crystal & space group & system & method & average volume per atom [A^3/atom] \\
\hline
hexagonal Co2CaO4 & P-6, no. 174 & spin-paired calculation & r²SCAN & 9 \\